PBE+D3(BJ) run on Al3 As2 B3 N4 in Amm2 (remark: doubtful) finished: DOS within ~0.4 eV of EF = 0.200 states/eV per atom
DFT-PBEsol run on C4 Ge4 Si7 Sn1 in P3m1, ε_biax = +1.6% in the (0001) plane, all other strains zero finished: DOS within ~0.4 eV of EF = 0.125 states/eV per atom, average in-plane normal stress (+ tensile, − compressive) = 3.582 GPa
optB88-vdW run on Nb3 Re1 S4 Se4 in P3m1, at p = 4 GPa finished: DOS within ~0.4 eV of EF = 0.691 states/eV per atom, spin polarisation in the vicinity of the Fermi level = 2.90 %, highest spin magnetic moment among all atomic sites = 0.317 μB
DFT-PBEsol run on Ti2TaCo6Al3 in Pmm2, +1.5% biaxial strain in the (001) plane finished: DOS within ~0.4 eV of EF = 0.753 states/eV per atom, spin polarisation in the vicinity of the Fermi level = 0.10 %, highest spin magnetic moment among all atomic sites = 0.341 μB, strain energy Es = 4.411 meV per atom, average in-plane normal stress (+ tensile, − compressive) = 3.398 GPa
GFN1-xTB (tight binding) run on As1 B2 N1 in Pm, strained +4.5% in shear between [001] and [010] finished: DOS within ~0.4 eV of EF = 0.181 states/eV per atom, strain energy Es = 7.868 meV per atom, σ_shear = 5.640 GPa
DFT-PBEsol run on Ca1 Hf2 S6 W2 in P4/mmm, in the unit cell of BaHf2W2S6 finished: DOS within ~0.4 eV of EF = 0.308 states/eV per atom
MS2 run on Co1 Ni3 Si8 in Cmmm finished: DOS within ~0.4 eV of EF = 0.174 states/eV per atom
DFT (LDA) run on ordered Hf0.25Ti0.75Si in Pmn2_1, ε_biax = -1.5% in the (001) plane (remark: doubtful: the average over energy may be far from the value at the Fermi level itself, and can even change the other way) finished: DOS within ~0.4 eV of EF = 0.352 states/eV per atom
MS2 run on Sn2Mo2Se3Te5 in P3m1 finished: DOS within ~0.4 eV of EF = 0.314 states/eV per atom
GFN1-xTB (tight binding) run on C5 Ge3 Si8 in Pm, at p = 20 GPa finished: DOS within ~0.4 eV of EF = 0.169 states/eV per atom
rev-vdW-DF2 run on Re3 Se2 Te6 W1 in P3m1 finished: DOS within ~0.4 eV of EF = 0.654 states/eV per atom, spin polarisation in the vicinity of the Fermi level = 6.01 %
DFT (LDA) run on Pb6C5Ge in P3m1 finished: DOS within ~0.4 eV of EF = 0.176 states/eV per atom
DFT-PBE run on Hg3Cd3STe5 in Pmmm finished: DOS within ~0.4 eV of EF = 0.373 states/eV per atom
DFT-r2SCAN run on SnZnS2 in I4/mcm, on the lattice of SnZnSe2 finished: DOS within ~0.4 eV of EF = 0.502 states/eV per atom
DFT-PBE run on perovskite KCoF3 in Pm-3m (remark: doubtful) finished: DOS within ~0.4 eV of EF = 0.770 states/eV per atom
DFT-PBEsol run on ordered Ge0.5Si5.5C in R3m, ε_biax = +2.4% in the (0001) plane, all other strains zero finished: DOS within ~0.4 eV of EF = 0.101 states/eV per atom, strain energy Es = 12.81 meV per atom, average in-plane normal stress (+ tensile, − compressive) = 4.816 GPa